Calculated properties

Y₂Te₅O₁₃ (P1̄)
functional: r2SCAN+rVV10
isochoric specific heat at 298 K: 0.383 J/(g K)

SrNb2O4 (Pbcm)
functional: r²SCAN
isochoric specific heat at 298 K: 0.393 J/(g K)

weberite lead pyroantimonate (Ima2)
functional: r²SCAN
isochoric specific heat at 298 K: 0.284 J/(g K)

Cs₃Lu₂Cl₉ (R3̄c)
functional: r2SCAN+rVV10
isochoric specific heat at 298 K: 0.313 J/(g K)

Ba2La2NiTe2O12 (R-3)
functional: r2SCAN+U
isochoric specific heat at 298 K: 0.355 J/(g K)

grandidierite MgAl₃SiO₆(BO₃)
functional: r²SCAN
isochoric specific heat at 298 K: 0.787 J/(g K)

sarcopside ferrous orthophosphate
functional: r2SCAN+U
isochoric specific heat at 298 K: 0.619 J/(g K)

InGa₂As₃ (Cc)
functional: r2SCAN+rVV10
isochoric specific heat at 298 K: 0.292 J/(g K)

europium trihydroxide (P6₃/m)
functional: r²SCAN
remark: Force constants that were fitted to randomly displaced supercells do give a clearly imaginary mode, which these waves may have missed
isochoric specific heat at 298 K: 0.556 J/(g K)

ordered K₀.₅Li₀.₅NH₂SO₃ (P2₁)
functional: r²SCAN
isochoric specific heat at 298 K: 0.915 J/(g K)

beta-silver tetraiodomercurate(II)
functional: r2SCAN+rVV10
isochoric specific heat at 298 K: 0.186 J/(g K)

Mg₆SiO₈ (Fm3̄m)
functional: r²SCAN
isochoric specific heat at 298 K: 0.860 J/(g K)

ZnPdScO₄ (C2/c)
functional: r²SCAN
isochoric specific heat at 298 K: 0.487 J/(g K)

Mg₃CoO₄ (Cmmm)
functional: r2SCAN+U
isochoric specific heat at 298 K: 0.773 J/(g K)

CuPS₃ (P4₂/mnm)
functional: r²SCAN
isochoric specific heat at 298 K: 0.560 J/(g K)

Na2Ba2B10O17(OH)2 (C2)
functional: r²SCAN
isochoric specific heat at 298 K: 0.637 J/(g K)